Computed values

DFT (PBEsol) run on Co₂IrNi (#123), manganese-on-cobalt substitution (Mn_Co), 12.5% Mn-doped (remark: doubtful) finished: DOS near EF (about ±0.4 eV) = 1.227 states/eV per atom, spin polarisation of the electronic states near the Fermi level = -29.31 %, net spin magnetization integrated over the cell = 12.07 μB, largest local magnetic moment (spin contribution) = 2.402 μB
DD-r²SCANH run on CdMg₂Te₆Zn₃ (#1), indium-on-magnesium substitution (In_Mg) (site 2 of 2), 1 out of 4 (remark: doubtful) finished: net spin magnetization integrated over the cell = 0.000 μB, largest local magnetic moment (spin contribution) = 0.000 μB
DFT (r2SCAN) run on AgAu₃Sc₂ (#99) finished: calculated bandgap = 0.0 eV
r²SCAN+D3(BJ) run on SeS (P212121), Cl substituting for Se (site 2 of 2), 1 in 16 finished: net spin magnetization integrated over the cell = 1 μB, largest local magnetic moment (spin contribution) = 0.321 μB
hybrid DFT (HSE06) run on F₇FrY₂ (#65), sulfur-on-fluorine substitution (S_F) (site 2 of 3), 1 out of 21 finished: calculated largest energy gap near the Fermi level = 3.900 eV, calculated occupied-unoccupied gap = 2.258 eV, net spin magnetization integrated over the cell = 1 μB
hybrid DFT (HSE06) run on Fe₅Ir (#123), (101) surface plane, film 10.7 angstroms in thickness (remark: doubtful: it includes the strain energy of another functional's geometry) finished: surface energy = 2.2 J m-2
MS-B86bl run on double perovskite Ca₂InO₆Os, neutral calcium vacancy (V_Ca), 40 atoms per supercell (remark: not the ground state) finished: net spin magnetization integrated over the cell = 10 μB, largest local magnetic moment (spin contribution) = 1.810 μB
DFT (r2SCAN) run on Pb₃S₃SeSn₂Te (#8) (remark: doubtful: it includes the strain energy of another functional's geometry) finished: ΔHf = -0.5 eV per atom
DFT (r2SCAN) run on Ta2CN (Cmc21) finished: length of lattice vector a = 5.733 angstrom, lattice parameter b = 5.975 angstrom, c = 5.182 angstrom
vdW-DF2 run on Co₆Cu₂Nb₃Ta (#8) finished: DOS near EF (about ±0.4 eV) = 1.311 states/eV per atom
hybrid DFT (HSE06) run on SeTeTlY (#187), (11-20) surface plane, film 8.4 angstroms in thickness finished: calculated bandgap = 2.2 eV
DFT (PBEsol) run on F₄LiMn (#14), (010) surface plane, film 11.6 angstroms in thickness finished: surface energy = 0.3 J m-2
WC run on quadruple perovskite CaO₁₂Pd₃V₄, molybdenum-on-vanadium substitution (Mo_V), 1 out of 8 (remark: doubtful: it includes the strain energy of another functional's geometry) finished: ΔE_sub = 1.6 eV
r²SCAN+rVV10 run on NbSb₁₃Te₂₁ (#146) finished: length of lattice vector a = 11.31 angstrom, c = 30.78 angstrom
HISS run on Na2PbGeSe4 (Cm), neutral Pb-on-Se antisite (site 2 of 3), 32-atom cell finished: calculated largest energy gap near the Fermi level = 0.989 eV, calculated occupied-unoccupied gap = 0.989 eV
hybrid DFT (HSE06) run on Ni3AgIn2 (P-6m2), neutral Ag-on-Ni antisite, 36-atom cell finished: DOS near EF (about ±0.4 eV) = 0.397 states/eV per atom